First-principles data

α-cristobalite SiO2(101) with 4.9 single silanols per nm², reaction O-Ge(OEt)3* + Sb(SiMe3)3 → O-Ge(OEt)2(Sb(SiMe3)2)* + SiMe3(OEt) (ligand swap with a co-reactant; following O-H* + Ge(OEt)4 → O-Ge(OEt)3* + EtOH; the grafted Ge is bonded to one O of the surface), 1.63 nm² cell; r2SCAN+rVV10; TS distance between the Ge and Sb atoms that become bonded: 2.61 Å; TS distance between the Si and O atoms that become bonded: 2.08 Å; R(Sb-Si) in the transition-state geometry, bond broken: 2.67 Å; R(Ge-O) in the transition-state geometry, bond broken: 2.14 Å; minimum possible magnitude of the imaginary frequency at the saddle point: 109 cm-1